| Crystal | Space group | Case | lab value | Theory | Remark | Result |
|---|---|---|---|---|---|---|
| TiSn2NbSe8 | P3m1, No. 156 | -3% biaxial strain in the (0001) plane | - | OFR2 | - | density of states within about 0.4 eV of the Fermi level 0.288 states/eV per atom |
| Nb3SbC | Cmcm, No. 63 | - | - | PET-OMat-S (machine-learned potential) | - | volume 16.7 Å³ per atom |
| simple hexagonal Si | P6/mmm, No. 191 | started as P6/mmm | Si (Fd-3m): refractive index = 3.5 (at 1300 nm) | r2SCAN+D4 | - | reflectance at 589 nm 60.47 %; refractive index at 589 nm 2.827; extinction coefficient at 589 nm 3.736; refractive index at 193 nm 0.542; extinction coefficient at 193 nm 2.919 |
| Lu2Pd3ZnSi4 | P-4m2, No. 115 | - | - | HISS | - | computed band gap 0.00 eV |
| Ga4AlN2As3 | R3m | +2% biaxial strain in the (0001) plane | - | DFT (r2SCAN) | - | density of states within about 0.2 eV of the Fermi level 0.061 states/eV per atom; energy relative to the unstrained cell 8.205 meV/atom; mean in-plane stress, positive in tension 3.639 GPa |
| CaRh3Ge2 | P6/mmm, No. 191 | -3% uniaxial strain along [0001] | - | DFT (r2SCAN) | doubtful: the k-mesh, or the interpolation on it, may be too coarse | density of states within about 0.2 eV of the Fermi level 0.299 states/eV per atom |
| ordered Si0.75Ge0.25C | Amm2, No. 38 | at 6 GPa | - | GLLB-SC | - | computed smallest direct gap 4.011 eV |
| C10H6Te2 | P-1, No. 2 | - | - | HSE06+D3 | - | longest distance from H to its first shell of neighbours 1.085 Å |
| TiFeCoGe | F-43m | on the lattice of CrFeCoGe | - | DFT (PBEsol) | - | elastic Debye temperature 496.9 K |
| FeGaAl | P42/mmc, No. 131 | - | - | LAK | not the ground state | density of states within about 0.2 eV of the Fermi level 0.363 states/eV per atom; spin polarisation near the Fermi level -9.03 %; largest spin moment on one atom 1.943 μB |
| C54H58Si2 | P-1 | - | - | DFT (LDA) | - | hole mass (harmonic mean over directions) 1.572 m_e |
| fcc Ar | Fm-3m | at 3 GPa | Ar (fcc, Fm-3m) at ambient pressure: band gap = 14.2 eV | DSH | - | computed band gap 14.31 eV |
| VSnSe3Te | Cm, No. 8 | - | - | rev-vdW-DF2 | doubtful | density of states within about 0.2 eV of the Fermi level 0.612 states/eV per atom |
| RuSe4 | C2/m, No. 12 | +3% biaxial strain in the (001) plane, other dimensions held | - | hybrid DFT (HSE06) | - | computed band gap 0.00 eV |
| NbMoC2 | P-6m2, No. 187 | - | - | PET-OMat-S (machine-learned potential) | - | energy relative to the P-62m order -14.20 meV/atom |
| RbCdCl2Br | P4/mmm | - | - | hybrid DFT (HSE06) | - | elastic constant C33 52.35 GPa; elastic constant C44 10.24 GPa; Poisson's ratio (Hill average) 0.308; longitudinal speed of sound in a polycrystal 3.591 km/s; transverse speed of sound in a polycrystal 1.892 km/s; elastic Debye temperature 201.6 K |